Si(100)-(2×1):Cl with one Cl on each dimer atom, etch step Cl(g) → Cl (on its neighbour Si), with the surface's Si-Si parted (the first reaction of Cl• near the Si-Si dimer bond of (*O)(*Si)(*SiCl)SiCl; O inserted in one of its back bonds), simulation cell with a 1.18 nm² cross-section parallel to the surface
functional: r²SCAN+rVV10
remark: without the halogen atom's spin-orbit coupling
difference in zero-point vibrational energy between the product and the separated reactants: 0.02 eV

monoclinic ZrO2 (P21/c), Ti on Zr's site next to a vacancy of O, in its lowest form at each charge
functional: HSE06
remark: the supercell may bias an open shell's anisotropy; not checked against measurements
ΔEf (q = +1, EF = E_VBM) at a hydrostatic volume change ΔV/V0 = -1.5%: -73 meV
ΔEf (q = +1, EF = E_VBM) at a hydrostatic volume change ΔV/V0 = +1.5%: 55 meV
formation enthalpy change of the defect in charge state +1 with -2% equibiaxial strain in the (001) plane, Fermi energy at the valence-band edge: -246 meV
formation enthalpy change of the defect in charge state +1 with +2% equibiaxial strain in the (001) plane, Fermi energy at the valence-band edge: 103 meV
formation energy change ΔE_form at the VBM for defect charge +1 (uniaxial stress ∥ [100], -1% strain): -34 meV
formation energy change ΔE_form at the VBM for defect charge +1 (uniaxial stress ∥ [100], +1% strain): 29 meV

the reaction HfCl4(g) + 8 SiH3Cl(g) → HfSi2(s) + 6 SiCl2(g) + 12 H2(g)
functional: r²SCAN+rVV10//rev-vdW-DF2
remark: this method missed its lab check, putting depositions too far uphill
ΔE_elec of reaction: 10.56 eV
reaction free energy at 200 °C with each gas at 1 bar: 4.72 eV
reaction free energy at 300 °C with each gas at 1 bar: 3.64 eV
reaction free energy at 400 °C with each gas at 1 bar: 2.55 eV

decomposition of AlH(CH3)2* to Al(CH3)2* + H* on the Al/Rh termination of RhAl(110) in the presence of preadsorbed aluminum (15.8 atoms/nm²), 1.01 nm² of surface per periodic cell
functional: optB88-vdW//rev-vdW-DF2
remark: the same calculation in rev-vdW-DF2 missed its lab check on clean surfaces' barriers; the surface itself rearranges
activation energy from the adsorbed reactant: 0.32 eV
reverse barrier height, Eb,rev, from products at infinite separation on the surface: 0.09 eV
energy of the activated complex relative to the reactant in the gas phase: -1.23 eV

hydrogen adatom on Si-terminated WSi2(112) (tetragonal) bearing 4.8 preadsorbed CH groups per square nanometre, 1.24 nm² of surface per periodic cell
functional: optB88-vdW//rev-vdW-DF2
remark: the same calculation in rev-vdW-DF2 missed its lab check on clean surfaces; the surface itself rearranges
formation energy E_f with respect to gaseous H2: -0.71 eV
E_ads − E_ads(clean surface), positive if weaker: -0.13 eV

In2O3 (indium oxide) (Ia-3, no. 206), bixbyite structure, uniaxial tension along [111], other stresses relaxed
functional: PBEsol
tensile Cauchy stress σ at a strain of 1%: 1.59 GPa
tensile Cauchy stress σ at a strain of 2.5%: 3.93 GPa
tensile Cauchy stress σ at a strain of 5%: 7.48 GPa
tensile Cauchy stress σ at a strain of 7.5%: 10.5 GPa
tensile Cauchy stress σ at a strain of 10%: 12.8 GPa
tensile Cauchy stress σ at a strain of 12.5%: 13.9 GPa

bare zinc-blende ZnS(110), surface Zn atom (bonded to 3 S, and to S of the adsorbate; 0.2 Å below the adsorbate-free surface's top heavy atom) beside intact adsorbed EtSH, at a coverage of 0.82/nm²
functional: HSE06 ΔSCF on r²SCAN+rVV10 geometries
remark: its lab check passed, but had no case like this; its calibration, in a metal, may not carry over
BE(Zn 2p3/2) relative to E_vac of the surface prior to adsorption (single-line experimental calibration): 1027.23 eV

H_i in a-InGaSnZnO (In:Ga:Sn:Zn = 2:1:1:2)
functional: HSE06 (relaxed in HSE06)
remark: a learned potential made the glass; the activation energy is too high, to judge by measurements on In-Ga-Zn oxides
spread (σ) between samples of the long-range migration energy barrier from the most stable site, charge +1: 0.19 eV

In solute at the Σ13 (431)/[-111] symmetrical tilt grain boundary of fcc Cu, A = 0.98 nm² per solute
functional: r2SCAN
remark: only its sign was checked against measurements
effect of solute on work of separation, per solute atom, Rice-Wang (positive = cohesion-enhancing, negative = embrittling), without solute rearrangement to other surface sites: -0.31 eV
areal change in separation energy caused by the solute, with no solute rearrangement to other sites on the fracture surface: -0.05 J/m2

antiferrodistortive SrTiO3, point defect Os(Ti), charge 0, spin 1, about C1 symmetry, nucleus: O with 1 Ti at 1.89 Å, 1 Os at 2.00 Å and 2 Sr at 2.69 to 2.70 Å, 2.0 Å from the atom with the most spin
functional: r²SCAN on HSE06 geometries
remark: some of the distortion may be the host's own; in a test radical the isotropic part was over 25% off the all-electron value
¹⁷O isotropic hyperfine coupling constant: -2.40 MHz
A_dip(¹⁷O) (A∥ = A_iso + 2A_dip): -2.64 MHz

beta-Ga2O3, Si(Ga)-Li(Ga), charge +1, spin 1, on the Ga site with 4 O at a mean 1.84 Å and the Ga site with 4 O at a mean 1.84 Å, about C1 symmetry, nucleus: Ga with 6 O at 1.91 to 2.09 Å, 2.0 Å from the atom with the most spin
functional: HSE06
remark: the sign means little, as η is near 1
⁶⁹Ga nuclear quadrupole coupling eQV_zz/h: -18.6 MHz
asymmetry parameter of the electric-field-gradient (EFG) tensor: 0.94

an extra Fe atom in amorphous Al2O3, charge -1, Fermi level at mid-gap, mean over cells' lowest sites
functional: DD-PBE0 on r²SCAN geometries
remark: not checked against measurements; a learned potential made the glass
solution energy relative to a free Fe atom: 1.90 eV

reaction Si2H6* → SiH3SiH2* + H* on Ru/Si-terminated CsCl-type RuSi(110) with 3.1 PF3 per nm² preadsorbed, 0.97 nm² of surface per periodic cell
functional: optB88-vdW//rev-vdW-DF2
remark: not checked against measurements; an adsorbate has partly split; it may split as it lands
reaction energy E_rxn, non-interacting separate adsorbates: -0.14 eV

SiC (F-43m, no. 216), stretched along [221], otherwise unconstrained
functional: r2SCAN
remark: on a k-mesh that may miss the band edges
calculated Eg at 12.5% strain in tension: 0.64 eV
calculated Eg at 15% strain in tension: 0.52 eV
calculated Eg at 17.5% strain in tension: 0.56 eV
calculated Eg at 18.1% strain in tension: 0.58 eV
calculated Eg at 18.8% strain in tension: 0.63 eV
calculated Eg at 20% strain in tension: 0.61 eV

In3AlAs4 (P-43m), Ir on In's site, an ordered alloy
functional: DD-RSH-CAM
E_ZPL (electron capture, initial charge +1): 0.68 eV
lattice reorganization energy λ (e⁻ capture, initial q = +1): 0.21 eV
mean energy of the phonons coupled to electron capture by a center of charge +1: 22 meV
lower limit of the Huang-Rhys parameter for electron capture at q = +1: 9.4
classical barrier for nonradiative electron capture in the +1 charge state: 0.26 eV
photoluminescence peak energy for radiative recombination of a conduction-band electron with the defect in charge state +1: 0.47 eV

amorphous Si2N2O with surface concentrations [NH2] = 1.7 nm⁻², [OH] = 3.4 nm⁻² and [NH] = 3.4 nm⁻², etch step (*O)2Si(OH)2 + H2O(g) → (*O)Si(OH)3 + *OH (H2O breaking the Si-O back bond; once the site has reacted with 1 H2O), Si site with initial Si-O bond lengths of 1.60, 1.63, 1.63 and 1.63 Å, cleavage of the 1.60 Å bond, 1.18 nm² surface cell
functional: rev-vdW-DF2//r²SCAN+rVV10
remark: not checked against measurements; its edge-sharing tetrahedra may be unusually reactive; one patch of a glass that a learned potential made; one site of one small amorphous model; the surface is metastable, as it has a lower form
product energy relative to the separated reactants: -0.75 eV

thermal ALD of CuAl2 on Al-terminated θ-CuAl2(001) from [CuCl]3, then Al(CH3)2Cl, then H2, doses: 10 Pa for 2 s then 100 Pa for 10 s then 100 Pa for 10 s, with 5 s purges
functional: a mean-field microkinetic model on RPBE//rev-vdW-DF2 (worse than guessing on published processes)
remark: this model missed its lab check; growth may be false or begin too cold, as the functionals may put it too far downhill; growth from the precursor alone may be false; saturation is unsure, as dense layers rebuild the surface; self-limited growth, off the film's composition, with solid C favoured; the amount may depend on the film's assumed reach
net growth per cycle of aluminum at a deposition temperature of 400 °C: 24 atoms/nm²

initially bare Si0.5Ge0.5(100), with buckled dimers (p(2×2)), after adsorbing 1.6 H per nm², removal of one surface atom as GeH(g), 1.23 nm² cell
functional: rev-vdW-DF2//r²SCAN+rVV10
remark: not checked against measurements; an upper bound; one random arrangement of the alloy
energy cost of removal at the easiest site found, with any ligands abstracted from the surface: 5.17 eV

ferroelectric Pca2_1 Hf0.5Zr0.5O2(001) film sandwiched between O-terminated RuO2(100) electrodes under short-circuit conditions, 8 cation planes thick, ordered alloy, rutile RuO2 strained to fit the film, abrupt single-domain model, polarization counted from cubic fluorite, with 1/2 O removed and 1/2 F added for each outermost cation at its top interface, polarized away from the top interface
functional: r²SCAN+rVV10
remark: the same calculation in HSE06 missed its lab check; sensitive to spin
electron Schottky barrier height with polarization pointing away from the interface: 3.17 eV
φBn at the interface where P points from the film into the electrode: 2.00 eV
p-type SBH (polarization away from the interface): 1.41 eV
EF − EV at the interface that the polarisation points towards: 2.58 eV

gallium zinc oxide (amorphous, 1 Ga per 1 Zn), O atom (bonded to 2 Ga and 1 Zn; to 2 Ga and 2 Zn without the defect; 3.12 Å from the defect) at an O vacancy (charge +2; the missing O was bonded to 1 Ga and 3 Zn; nearest metals Ga at 2.2 Å, Zn at 2.7 Å, Zn at 2.8 Å, Zn at 2.8 Å and Zn at 3.1 Å)
functional: LAK on r²SCAN geometries
remark: such values missed their lab check; a learned potential made the glass; includes a lasting rearrangement of the glass
NQCC C_Q for ¹⁷O: 5.80 MHz

CH3CH(CH3)OH* dissociation to CH3CH(CH3)O* + H* on CO/Ru(0001) with 9.8 CO species/nm², 1.02 nm² of surface per periodic cell
functional: r²SCAN+rVV10//rev-vdW-DF2
remark: the same calculation in rev-vdW-DF2 missed its lab check on clean surfaces' barriers; the barrier may be too high, as the path starts above the reactants' lowest state
activation energy from the adsorbed reactant: 1.03 eV
transition-state destabilization relative to the clean surface, both energies referenced to the gas (positive = less stable): 0.14 eV

polar Pca2_1 Hf0.5Zr0.5O2(001) slab between the (110) faces of two molybdenum electrodes shorted together, 8 cation planes thick, ordered alloy, bcc Mo strained to fit the film, abrupt single-domain model, polarization counted from cubic fluorite, polarized from bottom to top, with one added O atom in the bottom electrode, one per 79 Å², neutral cell, planes counted from the interface that the polarization points away from
functional: r²SCAN+rVV10
remark: not checked against measurements
average atoms-in-molecules (AIM) charge per cation in cation layer 1: 2.45 e
average atoms-in-molecules (AIM) charge per cation in cation layer 2: 2.66 e
average atoms-in-molecules (AIM) charge per cation in cation layer 3: 2.67 e
average atoms-in-molecules (AIM) charge per cation in cation layer 4: 2.67 e
average atoms-in-molecules (AIM) charge per cation in cation layer 5: 2.67 e
average atoms-in-molecules (AIM) charge per cation in cation layer 6: 2.67 e

Ge (Fd-3m, no. 227), helium interstitial at the 90° Shockley partial, Burgers vector 1/6⟨112⟩, line along ⟨110⟩, glide plane (111), core structure: glide set, with the double-period reconstruction, one defect per 16.1 Å of line
functional: r2SCAN
nearest-neighbour distance of He in the bulk, charge state 0: 2.51 Å
q_Löwdin(He), bulk, defect charge 0: 0.05 e
V_rel in bulk (charge state 0): 4.7 Å³

amorphous mixed oxide of indium, gallium and zinc in the atomic proportions 5:1:3, In atom (with a share of the trapped electrons; neighbours O at 2.10, 2.17, 2.21 and 2.33 Å; nearest metal In at 2.90 Å; 1.83 Å from the defect) at an O vacancy with one H 2.5 Å away (charge -1; as H on metal; the missing O was bonded to 3 In and 1 Zn; the metals nearest to the vacant site are In at 1.6 Å, In at 1.8 Å, Zn at 2.7 Å, In at 2.7 Å and In at 3.3 Å)
functional: r2SCAN
remark: not checked against measurements; a learned potential made the glass; metals trap two of the electrons, and in HSE06 such forms are almost never as stable as charge +1; without the cell's charged background, about 0.2 eV higher per unit of positive charge; with the core hole its sign may differ
initial-state chemical shift of the In 1s binding energy from its mean in the defect-free film: 0.24 eV
defect-induced initial-state shift in the In 1s binding energy of the same atom: 0.13 eV